Computed values

The band of the bend of SiH bonded to four Si (2 modes per cell) at the reacting site after the step SiH4(g) → SiH3* + H* (at an adatom and the nearest rest atom (bare Si and bare Si)) on clean Si(111)-2×2 with adatoms (1.5 nm² cell) was studied in rev-vdW-DF2 (remark: not checked against measurements; the product may have lower forms), where its infrared intensity per cell for polarization perpendicular to the surface equals 0.1 km/mol.
Within r2SCAN+rVV10, the band of the wag of NH2 bonded to two Hf (mixed with the twist of NH2 bonded to two Hf; 4 modes per cell) on aminated monoclinic HfO2(001), with 3.8 bridging NH2 and 3.8 bridging OH per nm² (1.1 nm² per periodic cell) (remark: not checked against measurements) is found to have an infrared intensity per cell for polarization perpendicular to the surface of 1.5 km/mol.
The band of the rock of CH3 bonded to Si (mixed with the antisymmetric Si-C stretch of CH3 bonded to Si; the 3rd highest in wavenumber of 3 such; 2 modes per cell) at the reacting site after the step O-H* + SiMe3(NMe2) → O-SiMe3* + HNMe2 on hydroxylated MgO(111), with 13.1 bridging OH per nm² (0.9 nm² per periodic cell) was studied in DFT (PBEsol) (remark: not checked against measurements; the product may have lower forms; rough, from few k-points), where its infrared intensity per cell, sum of the two in-plane polarizations equals 17 km/mol.
Within rev-vdW-DF2, the band of the O-H stretch of OH bonded to Hf and Zr (one mode per cell) at the reacting site after the step Hf-O-H* + ZrCl4 → Hf-O-ZrCl3* + HCl (earlier: HfCl4 binds at O-H and loses Cl as HCl, then H2O replaces the grafted group's Cl with OH, releasing HCl (three times)) on α-cristobalite SiO2(101) with 4.9 single silanols per nm² (1.6 nm² cell) (remark: not checked against measurements; the product may have lower forms) is found to have an infrared intensity per cell for polarization perpendicular to the surface of 1.1 km/mol.
Within rev-vdW-DF2, the band of the bend of NH bonded to two Si (the 3rd highest in wavenumber of 3 such; one mode per cell) on amorphous Si3N4 with 4.3 NH2 and 4.3 NH per nm² (1.2 nm² cell) (remark: not checked against measurements; one small patch, and a learned potential made the glass) is found to have an infrared intensity per cell for polarization perpendicular to the surface of 1.1 km/mol.
Within DFT (PBEsol), the band of the bend of CH bonded to two C and Hf (mixed with the bend of OH bonded to two Al; the 6th highest in wavenumber of 8 such; one mode per cell) at the reacting site after the step O-H* + Hf(MeCp)2Me(OMe) → O-Hf(MeCp)2(OMe)* + CH4 on hydroxylated α-Al2O3(0001), with 15.3 bridging OH per nm² (1.4 nm² cell) (remark: not checked against measurements; the product may have lower forms; rough, from few k-points) is found to have an infrared intensity per cell, sum of the two in-plane polarizations of 53 km/mol.